crystal; system; functional; result
ZnF2(110); ligand transfer F* + Si(CH3)3(NMe2) → NMe2* + SiF(CH3)3, which hands NMe2 to a top Zn atom (originally bonded to 5 F), 1.65 nm² cell; r2SCAN+rVV10; "Bader atomic charge of the reacting zinc atom in the transition-state structure 1.41 e; Bader atomic charge of the reacting fluorine atom in the transition-state structure -0.87 e; Bader atomic charge of the reacting silicon atom in the transition-state structure 2.97 e; Bader atomic charge of the reacting nitrogen atom in the transition-state structure -1.17 e"
bare (10-10)-oriented wurtzite ZnO substrate; reaction MeOH → OMe* + H* (dissociative adsorption), periodic surface cell, 1.34 nm²; r2SCAN+rVV10; "qB(reacting Zn, TS) 1.31 e; qB(reacting H, TS) 0.62 e"